DFT results

Pb4CdS5 (I4) by optB86b-vdW (remark: doubtful: it includes the strain energy of another functional's geometry) => heat of formation -0.66 eV/atom
tetragonal Sr₂MnSnO₆ (I4/m, no. 87) by PET-OMat-S (machine-learned potential) (remark: without LO-TO splitting) => top zone-centre optical mode 700 cm⁻¹
rhombohedral Ca₂In₄S₇O (R3m, no. 160) by r2SCAN+D3(BJ)-ATM => electron effective mass 0.29 mₑ
InAl2P2Sb (P3m1), +3.6% biaxial strain in the (0001) plane, other dimensions held by DFT (PBEsol) => DOS near EF (about ±0.2 eV) 0.070 states/eV per atom, total energy per atom referenced to zero strain 24.68 meV/atom, average in-plane normal stress (+ tensile, − compressive) 4.305 GPa